- CsCoCl3 (space group P6_3/mmc), +2.25% (0001) biaxial strain: DFT-r2SCAN out-of-plane strain ε_⊥ for the (0001) orientation -0.950 %
- Fe3AlN4 (space group R3m), +1.2% biaxial strain in the (0001) plane: DFT-PBEsol out-of-plane strain ε_⊥ for the (0001) orientation -1.275 %
- Ga2S2Te (space group R-3m), -1% biaxial strain in the (0001) plane: r2SCAN+D3(BJ) out-of-plane strain ε_⊥ for the (0001) orientation 0.627 %
- ZrCo6Ge4Si2 (space group P-6m2), +2% (0001) biaxial strain: DFT-r2SCAN out-of-plane strain ε_⊥ for the (0001) orientation -1.022 %
- Sc5Ge3 (space group P6_3/mcm), -3% (0001) biaxial strain: DFT-r2SCAN out-of-plane strain ε_⊥ for the (0001) orientation 1.578 %
- Sc6O (space group P-31m), -1.2% (0001) biaxial strain: DFT-r2SCAN out-of-plane strain ε_⊥ for the (0001) orientation 0.652 %
- In5Ga2PSb6 (space group R3m), -2% biaxial strain in the (0001) plane: DFT-r2SCAN out-of-plane strain ε_⊥ for the (0001) orientation 1.109 %
- GeSi7 (space group R-3m), +1.6% (0001) biaxial strain: DFT-r2SCAN out-of-plane strain ε_⊥ for the (0001) orientation -0.640 %